With r2SCAN, we obtain for delafossite EuCuO₂ a formation energy from the elements of -2.17 eV atom⁻¹.

With r2SCAN+U, we obtain for Cs9Ni8O17 [Imm2] a net magnetization of 0.00 μ_B/atom.

With r2SCAN, we obtain for LuCuBeS₃ [Cmc2₁] a mass per unit volume of 5.11 g/cm³, an E_hull (compound itself excluded from the hull) of 94 meV atom⁻¹ and an energy of cohesion of 4.83 eV atom⁻¹.

Calculations on Hg2TeSe [R3m] with HSE06 yield a calculated VBM–CBM gap of 0.00 eV.

With r2SCAN+rVV10, we obtain for InSBr [P3m1] a net magnetization of 0.00 μ_B/atom.

With r2SCAN+rVV10, we obtain for Ca4PbO5 [P21/m] (no spin) a mass per unit volume of 5.15 g/cm³ and an energy of cohesion of 5.44 eV atom⁻¹.

Calculations on SrCuSF [P4/nmm] with DD-r2SCANH with spin-orbit coupling yield an energy by which the lowest direct gap exceeds the band gap with the DD-r2SCANH functional of 0.00 eV.

Calculations on Sr₂CoMnO₅ [Ima2] (double counting: following, kelvin: 600) with PBEsol+DMFT at 600 K, paramagnetic yield a PM-phase electronic gap within DMFT of 0.0 eV, a maximum single-axis long-lived local moment of the paramagnetic phase from DMFT of 3.9 Bohr magnetons and a largest unscreened (instantaneous) local moment along one axis within DMFT of 4.01 Bohr magnetons.

With PBE, we obtain for RbCdBr₃ [Pnma] a net magnetization of 0.00 μ_B/atom.

Calculations on LaAu₂Sn [Fm-3m] with r2SCAN yield a net magnetization of 0.00 μ_B/atom.

With r2SCAN linear response, Monte Carlo, we obtain for MnZn2As2 [P-4m2] a T_N (linear response) of 255 K.

With r2SCAN, we obtain for YRh3Ga2 [P6/mmm] a mean atomic volume of 16.8 Å^3/atom.

With r2SCAN, we obtain for Ba₂GdTaO₆ [Fm-3m] a calculated lowest direct bandgap of 3.77 eV.

Calculations on ordered Ga₀.₅Al₀.₅As [Pna2₁] with r2SCAN yield a net magnetization of 0.00 μ_B/atom.

With r2SCAN+rVV10, we obtain for FeOF [Pca2₁] a net magnetization of 0.00 μ_B/atom.

Calculations on LiScS₂ [R-3m] with the RPA on the volume (on PBEsol's orbitals) yield a V_0 (RPA) of 17.62 Å^3/atom.

Calculations on K₂CoVO₅ [P2₁] with r2SCAN+U yield a mass per unit volume of 2.75 g/cm³ and an E_hull (compound itself excluded from the hull) of 74 meV atom⁻¹.

With r2SCAN, we obtain for ZrMoSi [Pnma] a mass per unit volume of 7.07 g/cm³, an energy of cohesion of 6.09 eV atom⁻¹ and a Fermi-level density of states of 0.42 per eV per atom.

Calculations on LiCrMnGe [F-43m] with r2SCAN yield a maximum local magnetic moment of 3.72 Bohr magnetons, a saturation magnetisation μ_0M_s of 0.04 T and a magnitude of the spin polarization at the Fermi level of 0.0 %.

With PBEsol, we obtain for MgRhGe [P4/nmm] a mean atomic volume of 16.8 Å^3/atom.

Calculations on RuOF₃ [P4₂/mnm] with r2SCAN+rVV10 yield a mass per unit volume of 4.71 g/cm³, an E_hull (compound itself excluded from the hull) of 48 meV atom⁻¹ and an energy of cohesion of 4.12 eV atom⁻¹.

Calculations on BaRuOsO₆ [P-6c2] with r2SCAN yield a mass per unit volume of 6.44 g/cm³, an E_hull (compound itself excluded from the hull) of -1 meV atom⁻¹ and an energy of cohesion of 5.41 eV atom⁻¹.

Calculations on CsTl₂SbTe₄ [I-42m] with r2SCAN+rVV10 yield a calculated lowest direct bandgap of 0.45 eV.

With r2SCAN+rVV10, we obtain for Th₂NiC₂ [I4/mmm] a net magnetization of 0.00 μ_B/atom.